barium zinc hydride (BaZnH4) in #141 by r2SCAN shifted to the HSE06 gap => refractive index at long wavelengths 2.01, electronic permittivity 4.05, refractive index at 589 nm 2.09, birefringence at long wavelengths 0.010, birefringence at 589 nm 0.015, Abbe number 17
ordered Ba0.8Sr0.2S in #71 by r2SCAN+rVV10 shifted to the HSE06 gap => refractive index at long wavelengths 2.10, electronic permittivity 4.40, refractive index at 589 nm 2.19, birefringence at long wavelengths 0.001, birefringence at 589 nm 0.002, Abbe number 15
bismuth iron titanium oxide (Bi2FeTiO6) in #15 by r2SCAN+U shifted to the HSE06 gap => refractive index at long wavelengths 2.49, electronic permittivity 6.22, refractive index at 589 nm 2.66, birefringence at long wavelengths 0.075, birefringence at 589 nm 0.098, onset of direct absorption at 1 per μm 2.45 eV
CsK2At3 in P-3m1 by r2SCAN shifted to the HSE06 gap + SOC => refractive index at long wavelengths 1.84, electronic permittivity 3.37, refractive index at 589 nm 1.91, birefringence at long wavelengths 0.007, birefringence at 589 nm 0.009, Abbe number 14
RbCdAsO4 in #11 by r2SCAN shifted to the HSE06 gap => refractive index at long wavelengths 1.70, electronic permittivity 2.89, refractive index at 589 nm 1.72, birefringence at long wavelengths 0.052, birefringence at 589 nm 0.053, Abbe number 42
BaLa5Cr5TiO18 in #143 by r2SCAN+U shifted to the HSE06 gap => refractive index at long wavelengths 2.21, electronic permittivity 4.89, refractive index at 589 nm 2.27, birefringence at long wavelengths 0.031, birefringence at 589 nm 0.032, Abbe number 28
strontium actinium uranium nitride (Sr3Ac2UN6) in #12 by r2SCAN shifted to the HSE06 gap => refractive index at long wavelengths 2.55, electronic permittivity 6.51, refractive index at 589 nm 2.85, birefringence at long wavelengths 0.097, birefringence at 589 nm 0.160, onset of direct absorption at 1 per μm 2.31 eV
Fe4(PO4)3 in #9 by r2SCAN+U shifted to the HSE06 gap => refractive index at long wavelengths 1.83, electronic permittivity 3.35, refractive index at 589 nm 1.83, birefringence at long wavelengths 0.089, birefringence at 589 nm 0.107, onset of direct absorption at 1 per μm 1.31 eV
Rb2GaAlSe4 in Fddd by r2SCAN+rVV10 shifted to the HSE06 gap => refractive index at long wavelengths 2.07, electronic permittivity 4.30, refractive index at 589 nm 2.16, birefringence at long wavelengths 0.098, birefringence at 589 nm 0.107, Abbe number 18
thallium silver cobalt fluoride (Tl2AgCo3F12) in #166 by r2SCAN+U shifted to the HSE06 gap => refractive index at long wavelengths 1.76, electronic permittivity 3.11, refractive index at 589 nm 1.86, birefringence at long wavelengths 0.212, birefringence at 589 nm 0.331, onset of direct absorption at 1 per μm 2.60 eV
Ni5FeO4(BO3)2 in Pmc21 by r2SCAN+U shifted to the HSE06 gap => refractive index at long wavelengths 2.42, electronic permittivity 5.84, refractive index at 589 nm 2.27, birefringence at long wavelengths 0.436, birefringence at 589 nm 0.742, onset of direct absorption at 1 per μm 1.40 eV
TlPCl3 in #2 by r2SCAN+rVV10 shifted to the HSE06 gap => refractive index at long wavelengths 2.11, electronic permittivity 4.46, birefringence at long wavelengths 0.559, birefringence at 589 nm 3.308, onset of direct absorption at 1 per μm 2.07 eV, theoretical onset above band gap 0.03 eV
lanthanum indium oxide (LaInO3) in #167 by r2SCAN shifted to the HSE06 gap => refractive index at long wavelengths 2.05, electronic permittivity 4.19, refractive index at 589 nm 2.09, birefringence at long wavelengths 0.100, birefringence at 589 nm 0.104, Abbe number 34
SrCaCdO2Cl2 in #8 by r2SCAN shifted to the HSE06 gap => refractive index at long wavelengths 1.80, electronic permittivity 3.25, refractive index at 589 nm 1.83, birefringence at long wavelengths 0.019, birefringence at 589 nm 0.022, Abbe number 37
NaLaTe2O8 in #82 by r2SCAN shifted to the HSE06 gap => refractive index at long wavelengths 1.88, electronic permittivity 3.53, refractive index at 589 nm 1.92, birefringence at long wavelengths 0.029, birefringence at 589 nm 0.029, Abbe number 32
C14H17N3O2 in #2 by r2SCAN+rVV10 shifted to the HSE06 gap => refractive index at long wavelengths 1.74, electronic permittivity 3.02, refractive index at 589 nm 1.80, birefringence at long wavelengths 0.408, birefringence at 589 nm 0.497, Abbe number 15
enargite Cu3AsS4 by r2SCAN shifted to the HSE06 gap => refractive index at long wavelengths 3.30, electronic permittivity 10.9, refractive index at 589 nm 3.33, birefringence at long wavelengths 0.067, birefringence at 589 nm 0.408, onset of direct absorption at 1 per μm 0.97 eV [measured: refractive index 3.089 (enargite, middle principal value)]
Rb7EuFe6O2(PO4)8 in #2 by r2SCAN+U shifted to the HSE06 gap => refractive index at long wavelengths 1.66, electronic permittivity 2.74, refractive index at 589 nm 1.69, birefringence at long wavelengths 0.031, birefringence at 589 nm 0.037, Abbe number 23
K4P4O12·2H2O in #2 by r2SCAN shifted to the HSE06 gap => refractive index at long wavelengths 1.49, electronic permittivity 2.23, refractive index at 589 nm 1.50, birefringence at long wavelengths 0.013, birefringence at 589 nm 0.014, Abbe number 83
Ca2OTe in P4/nmm by r2SCAN shifted to the HSE06 gap => refractive index at long wavelengths 2.25, electronic permittivity 5.06, refractive index at 589 nm 2.37, birefringence at long wavelengths 0.088, birefringence at 589 nm 0.125, Abbe number 13
H in #194 by r2SCAN+rVV10 shifted to the HSE06 gap => refractive index at long wavelengths 1.20, electronic permittivity 1.44, refractive index at 589 nm 1.21, birefringence at long wavelengths 0.101, birefringence at 589 nm 0.105, Abbe number 70 [measured: H2 (solid, P63/mmc): refractive index 1.13 (at 514 nm, 4.4 K, parahydrogen)]
LiBa2GeH in P21/m by r2SCAN+rVV10 shifted to the HSE06 gap => refractive index at long wavelengths 3.69, electronic permittivity 13.6, refractive index at 589 nm 3.54, birefringence at long wavelengths 0.576, birefringence at 589 nm 0.635, onset of direct absorption at 1 per μm 0.85 eV
potassium gadolinium copper sulfide (K2Gd4Cu4S9) in #12 by r2SCAN shifted to the HSE06 gap => refractive index at long wavelengths 2.50, electronic permittivity 6.25, refractive index at 589 nm 2.72, birefringence at long wavelengths 0.114, birefringence at 589 nm 0.163, onset of direct absorption at 1 per μm 2.68 eV
Tl4Ba3O9 in R3 by r2SCAN shifted to the HSE06 gap => refractive index at long wavelengths 2.38, electronic permittivity 5.64, refractive index at 589 nm 2.69, birefringence at long wavelengths 0.040, birefringence at 589 nm 0.184, onset of direct absorption at 1 per μm 1.72 eV